First-principles data

Task: estimate the rev-vdW-DF2 result for AlHCl₂(ads) → AlCl₂(ads) + H(ads) on RuAl(110) with mixed Al/Ru termination.
Answer: aluminum-hydrogen distance in the activated complex (bond being broken) 2.28 Å, magnitude of the imaginary vibrational wavenumber at the saddle point, slab kept rigid 343 cm-1, net Bader charge of the adsorbate at the transition state 0.25 e and change in forward activation energy on including zero-point energy -0.04 eV

Task: estimate the rev-vdW-DF2 result for the elementary step AlH₂(acac)(ads) → AlH(acac)(ads) + H(ads) on Pt(111) (acac: acetylacetonate) (remark: the saddle is mainly another motion than the bond's breaking).
Answer: aluminum-hydrogen distance in the activated complex (bond being broken) 1.65 Å, magnitude of the imaginary vibrational wavenumber at the saddle point, slab kept rigid 115 cm-1, net Bader charge of the adsorbate at the transition state 0.09 e and change in forward activation energy on including zero-point energy -0.02 eV

Q: What does rev-vdW-DF2 give for the reaction AlH3(N(CH3)3)* → AlH2(N(CH3)3)* + H* on Al/Ir-terminated IrAl(110) precovered with 9.8 F per nm² (supercell area of 1.02 nm²) (remark: the layer has a lower arrangement that the search missed; the surface itself rearranges; counts from the reactant's rearranged layer; the top may be too high, as its layer is in a higher form than the reactant's; the search may have missed a lower arrangement of the layer; may include a further rebuilding of the surface)?
A: The aluminum-hydrogen distance in the activated complex (bond being broken) is 2.38 Å, the magnitude of the imaginary vibrational wavenumber at the saddle point, slab kept rigid is 536 cm-1, the net Bader charge of the adsorbate at the transition state is 1.28 e and the change in forward activation energy on including zero-point energy is -0.04 eV.

Task: estimate the rev-vdW-DF2 result for the elementary step AlH(CH₃)₂* → Al(CH₃)₂* + H* on NiAl(110) (Al/Ni termination) precovered with 2.4 cyclopentadienyl (Cp) per nm² (supercell area of 1.64 nm²) (remark: the layer rearranges into a higher form than its reference, and a lower one may exist; the search may have missed a lower arrangement of the layer).
Answer: aluminum-hydrogen distance in the activated complex (bond being broken) 2.78 Å, magnitude of the imaginary vibrational wavenumber at the saddle point, slab kept rigid 248 cm-1, net Bader charge of the adsorbate at the transition state 0.03 e and change in forward activation energy on including zero-point energy -0.05 eV

Task: estimate the rev-vdW-DF2 result for dissociation of adsorbed AlH₃ into AlH₂* and H* on Al-terminated Ni₂Al₃(101̄1).
Answer: aluminum-hydrogen distance in the activated complex (bond being broken) 2.89 Å, magnitude of the imaginary vibrational wavenumber at the saddle point, slab kept rigid 369 cm-1, net Bader charge of the adsorbate at the transition state -1.33 e and change in forward activation energy on including zero-point energy -0.07 eV